one-shot HSE06 on r²SCAN+rVV10 orbitals and geometries gives a freestanding (001)-oriented antipolar Pbca Hf0.5Zr0.5O2 thin film with a thickness of 6 cation layers (hkl referred to a 10.0×5.2×5.1 Å cell, Hf/Zr alternating planes, clean surfaces, 2 Y substituting Hf and 1 O vacancy per 53 Å², dopants in the topmost cation layer) (remark: not checked against measurements; includes a lasting rearrangement of the host) a solution energy (taking up bixbyite Y2O3 and giving off monoclinic HfO2) of -0.292 eV per Y.